First-principles data

At the r²SCAN level, LaMoN3 (lanthanum molybdenum nitride) [P21/m] shows an electron mass (along b) of 0.83 m_e, an electron mass (at 19° from the normal to the bc plane) of 0.98 m_e and an electron mass (at 19° from c) of 3.8 m_e.
At the r2SCAN+U level, Li3Co3MnO8 (lithium cobalt manganese oxide) [C2/m] shows an electron mass (along a) of 1.7 m_e, an electron mass (along b) of 3.4 m_e and an electron mass (normal to the ab plane) of 7.6 m_e.
At the r2SCAN+rVV10 level, AuICl6 [P-1] shows an electron mass (at 12° from [111]) of 0.79 m_e, an electron mass (at 21° from [1−11]) of 1.9 m_e and an electron mass (at 20° from [110]) of 6.2 m_e.
According to r2SCAN+U+rVV10, Na2MnSnCl6 (sodium manganese tin chloride) [R3] has an electron mass (in the ab plane) of 3.2 m_e and an electron mass (along c) of 2.5 m_e.
According to r²SCAN, Rb2GdGaSi4O12 [C2/c] has an electron mass (at 14° from c) of 0.51 m_e, an electron mass (along b) of 0.57 m_e and an electron mass (at 14° from the normal to the bc plane) of 0.59 m_e.
At the r²SCAN level, TiP4O12 [C2/c] shows an electron mass (along c) of 5.7 m_e.
At the r2SCAN+U level, ZnMo2O4 (zinc molybdenum oxide) [P-1] shows an electron mass (along c) of 2.3 m_e and an electron mass (at 10° from a) of 16 m_e.
According to r2SCAN+U+rVV10, cobalt hydroxide fluoride [R3m] has an electron mass (in the ab plane) of 0.72 m_e and an electron mass (along c) of 0.97 m_e.
According to r2SCAN+U, manganese tellurite [Pnma] has an electron mass (along c) of 0.80 m_e, an electron mass (along a) of 1.1 m_e and an electron mass (along b) of 1.1 m_e.
At the r2SCAN+rVV10 level, CsInSe2 (cesium indium selenide) [C2/c] shows an electron mass (at 4° from the normal to the ab plane) of 0.33 m_e and an electron mass (across that direction) of 0.24 m_e.
At the r2SCAN+U level, gillespite-type SrCrSi4O10 shows an electron mass (in the ab plane) of 0.68 m_e and an electron mass (along c) of 0.64 m_e.
At the r2SCAN+rVV10 level, Tl2HgPdCl6 [C2/m] shows an electron mass (along b) of 0.69 m_e, an electron mass (at 10° from c) of 3.7 m_e and an electron mass (at 10° from the normal to the bc plane) of 15 m_e.
At the r²SCAN level, Ag2F3 (silver fluoride) [C2/c] shows an electron mass (at 11° from the normal to the bc plane) of 1.1 m_e, an electron mass (along b) of 4.2 m_e and an electron mass (at 11° from c) of 7.8 m_e.
At the r²SCAN level, KMgRhF6 [Imma] shows an electron mass (along b) of 1.1 m_e and an electron mass (along a) of 41 m_e.
According to r2SCAN+rVV10, Ca(SeH)I [P63mc] has an electron mass (in the ab plane) of 0.57 m_e and an electron mass (along c) of 1.6 m_e.
At the r2SCAN+rVV10 level, C13H13ClN4O6 [P-1] shows an electron mass (at 3° from c) of 9.7 m_e and an electron mass (at 3° from a) of 19 m_e.